Calculated properties

[r2SCAN+rVV10 with HSE06 band edges] orthorhombic strontium thorium bromide SrThBr₆ in Pmma, No. 51, Sr self-interstitial, under the most favorable growth conditions for the defect (remark: further charges may be stable): E_form (E_F at midgap) = -1.10 eV